Computed values

At the r2SCAN level, Rh_Ta in tetragonal Ta4N5 [I4/m] shows a QTAIM atomic charge q(Rh) of 0.61 e, a local magnetic moment on Rh of 1.26 μ_B, a defect relaxation volume of 2.7 Å³, a shortest Rh-N interatomic distance of 2.14 Å and a shortest Rh-Ta interatomic distance of 2.71 Å.

According to r2SCAN+rVV10, a tetragonal P4mm KNbO3(001) slab between two Co-terminated CoAl(001) contacts held at the same potential (16 cation planes thick, ending in NbO2 below and KO above, CsCl-type CoAl strained to fit the film, abrupt single-domain model, polarized toward the top interface, reached by spontaneous reversal from the opposite polarity) (remark: not checked against measurements; sensitive to the k-mesh; carriers spilled into the film in r2SCAN+rVV10, so barriers and fields reflect a pinned band edge, not the interface) has a D-field in the middle of the film of 30.0 μC cm⁻².

According to optB88-vdW//rev-vdW-DF2, the reaction Al(CH3CH(CH2)CH3)2* + ZrCl4* → Al(CH3CH(CH2)CH3)2Cl* + ZrCl3* on Al-terminated D023-ZrAl3(110) (remark: this method puts whole depositions too far uphill) has a ΔEr (each adsorbed species calculated separately) of 0.58 eV.

According to r2SCAN, interstitial B near the interface of Si4O5N2 on Si(001) (0.5 Å into the amorphous Si4O5N2 from interface 2, bonded to 1 O + 2 Si at charge +1, bonded to 1 N + 1 O + 1 Si at charge -1) (remark: one site in one model; one charge is only metastable; its depth differs with its charge; the same calculation in HSE06 missed its lab check) has an ε(+1/0) − E_VBM, Si of 0.99 eV.

According to r2SCAN, H interstitial near the HfSiO4–Si(001) interface (3.7 Å into the Si from interface 1, the upper (001) face of Si against HfSiO4, bonded to 2 Si at charge +1, bonded to 1 Si at charge -1, Fermi level at the VBM of Si, against H2 molecules) (remark: one site in one model; its depth differs with its charge; not checked against measurements) has a formation energy for a defect charge of +1 of 0.99 eV and a formation energy for a defect charge of -1 of 1.26 eV.

At the PBEsol on HSE06 geometries level, the S_O–Sr_Hf complex in monoclinic HfO2 (charge -1, spin 1/2, on the O site with 3 Hf at a mean 2.08 Å, about C1 symmetry, nucleus: O with 4 Hf at 2.14 to 2.29 Å, 2.91 Å from the atom with the most spin) (remark: this charge is never the stable one) shows a ¹⁷O A_iso of -5.54 MHz, a ¹⁷O anisotropic HFCC A_aniso (A∥ = A_iso + 2A_aniso) of -2.40 MHz, an eQV_zz/h at the ¹⁷O nucleus of -0.94 MHz and an integrated spin magnetization in the atom's Voronoi volume of 0.015 electrons.

At the binary-encounter-Bethe (BEB) theory on G0W0 levels//ωB97X-D3(BJ) level, gaseous TaF3 (name: tantalum trifluoride) (remark: not checked against measurements) shows a 50 eV total electron ionisation (EI) cross-section of 7.18 Å², a 70 eV total electron ionisation (EI) cross-section of 7.97 Å², a 100 eV total electron ionisation (EI) cross-section of 8.18 Å², a 200 eV total electron ionisation (EI) cross-section of 7.14 Å², a 500 eV total electron ionisation (EI) cross-section of 4.58 Å² and a 1000 eV total electron ionisation (EI) cross-section of 2.88 Å².

At the r2SCAN+rVV10 level, anatase TiO2 with 1 Sc for Ti and 1 Sb for Ti in 16 formula units (lowest arrangement found, stress-free, space group Pm, the ideal anatase cell's axes a ≤ b) (remark: this method missed its lab check) shows an ω_soft (E ∥ a) of 60 cm⁻¹, a frequency of the b-polarised soft phonon of 248 cm⁻¹, a soft-mode frequency along the c axis of 322 cm⁻¹, a relative contribution of the soft mode to the lattice dielectric constant along a of 0.14, a relative contribution of the soft mode to the lattice dielectric constant along b of 0.55 and a soft-mode fraction of the ionic dielectric constant along c of 0.29.

According to RPBE on rescaled r2SCAN geometries, nitrogen trapped by the aluminum vacancy in hexagonal Ta2AlC [P6_3/mmc] (nitrogen with 3 Al and 2 Ta in its coordination shell) (remark: not checked against measurements; a site further from the vacancy may bind it more) has an Eb of interstitial N to the vacancy (no ZPE, Eb > 0 for attraction) of -0.10 eV and a trapping energy of interstitial nitrogen at the vacancy (positive if trapping is favourable, including r2SCAN zero-point energy) of -0.10 eV.

According to ωB97X-D3(BJ), gaseous SnMe3(NiPr2) (name: (diisopropylamido)trimethyltin) has a Sn partial atomic charge (Hirshfeld) of 0.54 e, a charge per CH3 ligand (Hirshfeld) of -0.13 e and a Hirshfeld charge of the NiPr₂ ligand of -0.16 e.

At the r2SCAN+rVV10//rev-vdW-DF2 level, the fragmentation of adsorbed SiH3N(CH3)2 into adsorbed SiH2N(CH3)2 and one hydrogen adatom on the Si-terminated (111) face of C54 TiSi2 precovered with fluorine at an areal density of 13.2 atoms/nm² (1.36 nm² of surface per periodic cell) (remark: the same calculation in rev-vdW-DF2 missed its lab check on clean surfaces' barriers; the layer has a lower arrangement that the search missed; the barrier may be too high, as the path starts above the reactants' lowest state; the surface itself rearranges; counts from the reactant's rearranged layer; the top may be too high, as its layer is in a higher form than the reactant's; the search may have missed a lower arrangement of the layer; may include a further rebuilding of the surface; the layer is metastable; any barrier to entering the layer is left out) shows a transition-state energy referenced to the vapour-phase reactant of -0.47 eV.

At the r2SCAN level, Mn at the Σ3 (112)[1-10] symmetric tilt grain boundary in fcc Cu (substituting for Cu, 1.6 solute atoms per nm²) shows a nearest-neighbor Mn-Cu distance (shortest) of 2.54 Å, a Mn solute Bader net charge of 0.73 e, an expansion normal to the boundary relative to the clean boundary of 0.03 Å and a μ(Mn solute) of 3.98 μ_B.